r2SCAN+rVV10 with HSE06 band edges gives the P-3m1 PtTe2(0001)/Pn-3m Ag2O(100) interface (remark: this method failed a lab check: a barrier's change between two metals on one substrate) a φ_Bn of 0.322 eV and a φ_Bp of 0.708 eV.
r2SCAN+rVV10 gives WSTe on WSeS a binding energy per unit area of 18.3 meV/Å^2, a vertical distance between the layers of 3.65 angstrom and an interface dipole barrier of -0.121 eV.
r2SCAN+rVV10 predicts that I41/amd Mg2NF(001)/I-43m Li3NbO4(100) has a W_sep of 1.70 J/m², a smallest cross-interface atomic separation of 2.02 angstrom and a potential step due to the interface dipole of -0.231 eV.
r2SCAN+rVV10 gives Fm-3m Al(111)/P-31m Ta2N(11-2-1) a W_sep of 3.12 J/m², a smallest cross-interface atomic separation of 2.66 angstrom and a work function difference (Al minus Ta2N) of -0.209 eV.
r2SCAN+rVV10 with HSE06 band edges predicts that Fm-3m K2Se(110) on a Pmc21 AlGaN2(100) [wurtzite (11-20)] substrate has a valence-band offset (K2Se minus AlGaN2) of 1.07 eV and a conduction-band offset (K2Se minus AlGaN2) of -0.354 eV.
r2SCAN+rVV10 gives Fm-3m Ag(100)/P63mc AlN(10-10) (remark: this method failed a lab check: work of separation) a W_sep of 1.47 J/m².
r2SCAN+rVV10 predicts that Cmcm CaAg(001)/P4/nmm SnO(001) has a smallest cross-interface atomic separation of 2.95 angstrom and a potential step due to the interface dipole of -0.636 eV.
r2SCAN gives Hf4N3 in R-3m a formation energy from the elements of -1.72 eV per atom.
r2SCAN+rVV10 gives Fm-3m Cu(110)/R-3c AlF3(01-12) (remark: this method failed a lab check: work of separation) a W_sep of 0.425 J/m².
r2SCAN+rVV10 gives Fm-3m BaS(100)/Fm-3m ZrO2(111) a W_sep of 0.631 J/m², a smallest cross-interface atomic separation of 2.66 angstrom and a potential step due to the interface dipole of -1.40 eV.
r2SCAN+rVV10 with HSE06 band edges gives R-3m RbHoS2(10-14) on a P3221 SiO2(10-10) substrate (remark: 4f levels left out) a valence-band offset (RbHoS2 minus SiO2) of 4.50 eV and a conduction-band offset (RbHoS2 minus SiO2) of -0.208 eV.
r2SCAN+rVV10 with HSE06 band edges predicts that the Pnma SrRuO3(010)/P41212 MgAs4(101) interface (remark: this method failed a lab check: a barrier's change between two metals on one substrate) has a φ_Bn of 0.909 eV and a φ_Bp of 0.493 eV.